Simulation summary

CrMoPt₆ [P6̄m2] was studied in LDA (VWN) (remark: doubtful: it includes the strain energy of another functional's geometry), where its energy relative to the composition-weighted average of MoPt₃ and CrPt₃ in their P63/mmc forms equals -9.222 meV per atom.